DFT results

Compound, Symmetry, Theory, Remark, Energy of mixing from HfO2 and ZrO2 in the Pnma structure [meV/atom]
ordered Hf0.25Zr0.75O2, Pm, WC, doubtful: it includes the strain energy of another functional's geometry, -0.106